[r2SCAN+rVV10] Ba2SnF6 (space group Immm, no. 71): hole effective mass mh* harmonically averaged over directions = 2.589 m0
[DFT-PBEsol] Mg2LaNbO6 (space group I4/m) (remark: doubtful): hole effective mass mh* harmonically averaged over directions = 1.320 m0
[r2SCAN+D3(BJ)] Sn2GeSe6 (space group R-3, no. 148): hole effective mass mh* harmonically averaged over directions = 0.402 m0
[DFT-PBEsol] Sr6S5Se (space group C2/m, no. 12): hole effective mass mh* harmonically averaged over directions = 0.486 m0, Hill shear modulus = 33.57 GPa, E_Hill = 82.80 GPa, Poisson's ratio (Hill) = 0.233, longitudinal acoustic velocity (polycrystalline average) = 4.971 km s⁻¹
[DFT-r2SCAN] Bi3SbS3Te3 (space group Pm) (remark: doubtful): hole effective mass mh* harmonically averaged over directions = 0.417 m0
[TM] RbLiMgSe2 (space group I-4m2): hole effective mass mh* harmonically averaged over directions = 1.076 m0
[SCAN+rVV10] Cu2CdGeS2Se2 (space group Fmm2, no. 42): hole effective mass mh* harmonically averaged over directions = 0.601 m0
[TASK] Li2Ba2ZrS5 (space group C2/m, no. 12): hole effective mass mh* harmonically averaged over directions = 0.790 m0
[DFT-PBEsol] LiHfPtIn (space group F-43m, no. 216): hole effective mass mh* harmonically averaged over directions = 0.573 m0, Hill shear modulus = 72.62 GPa, E_Hill = 185.4 GPa, C11 = 194.1 GPa, C12 = 110.5 GPa
[DFT (LDA)] NaYSeTe (space group R3m, no. 160): hole effective mass mh* harmonically averaged over directions = 0.365 m0
[DFT-r2SCAN] BaSr3O3 (space group R3m, no. 160): hole effective mass mh* harmonically averaged over directions = 1.258 m0, largest normal-mode wavenumber at the simulation cell's Brillouin-zone center = 353.3 cm^-1, mixing enthalpy with respect to P-43m Ba4O3 and P-43m Sr4O3 = 7.519 meV per atom
[DFT (LDA)] CsTlInNbTe4 (space group I222) (remark: doubtful): hole effective mass mh* harmonically averaged over directions = 0.516 m0
[r2SCAN+D3(BJ)] BaAlInO4 (space group P63) (remark: doubtful): hole effective mass mh* harmonically averaged over directions = 2.763 m0
[DFT-PBEsol] Ga2CO (space group P-4m2, no. 115): hole effective mass mh* harmonically averaged over directions = 0.530 m0, Hill shear modulus = 85.69 GPa, E_Hill = 216.0 GPa, C11 = 311.4 GPa, C12 = 62.02 GPa
[r2SCAN+D3(BJ)] Zr4N4At3Br (space group Fmm2, no. 42): hole effective mass mh* harmonically averaged over directions = 0.465 m0
[DFT-PBEsol] sodium pentasulfide (space group C2/m, no. 12): hole effective mass mh* harmonically averaged over directions = 0.458 m0, Hill shear modulus = 10.81 GPa, E_Hill = 28.84 GPa, Poisson's ratio (Hill) = 0.333, longitudinal acoustic velocity (polycrystalline average) = 4.222 km s⁻¹
[DFT-r2SCAN] NaGaIn2Cl6 (space group R-3) (remark: doubtful): hole effective mass mh* harmonically averaged over directions = 1.300 m0
[DFT-PBEsol] SrBa3S4 (space group P4/mmm, no. 123): hole effective mass mh* harmonically averaged over directions = 0.546 m0, Hill shear modulus = 27.40 GPa, E_Hill = 69.05 GPa, C11 = 82.39 GPa, C12 = 43.56 GPa
[DFT-r2SCAN] InGa2P2As (space group I-4m2, no. 119): hole effective mass mh* harmonically averaged over directions = 0.174 m0
[BEEF-vdW] Ba3SrTaNbO9 (space group P3m1, no. 156) (remark: doubtful): hole effective mass mh* harmonically averaged over directions = 1.974 m0
[TM] Ba2BO3Cl (space group P-3m1, no. 164): hole effective mass mh* harmonically averaged over directions = 1.654 m0
[DFT-PBEsol] TiSi4C5 (space group I-4, no. 82) (remark: doubtful): hole effective mass mh* harmonically averaged over directions = 1.191 m0
[PBEsol+D3(BJ)] Mg2Hg2SeS3 (space group Pm, no. 6) (remark: doubtful): hole effective mass mh* harmonically averaged over directions = 0.610 m0
[DFT-PBEsol] Li4NCl (space group R-3m, no. 166), -0.5% (0001) biaxial strain (remark: doubtful): hole effective mass mh* harmonically averaged over directions = 0.972 m0